Calculated properties

compound	space group	functional	remark	ΔH_mix relative to Ta4Pt (Fmmm) and Nb4Pt (Fmmm) [meV atom⁻¹]
ordered Ta1.5Nb2.5Pt	Amm2, No. 38	LDA	doubtful: it includes the strain energy of another functional's geometry	1.435